## Y₃P₂Se (P3̄m1)
DFT-r2SCAN results
real part of the dielectric function at 633 nm: 5.8
dielectric loss factor ε″ at 633 nm wavelength: 1.3